Simulation summary

Pd$_2$AuBi (space group Fm$\bar{3}$m, #225)
functional: DFT (r2SCAN)
formation energy: -0.19 eV atom⁻¹

ICl3 (space group P-1)
functional: r2SCAN+rVV10, averaged at 300 K
average hole effective mass: 1.96 m0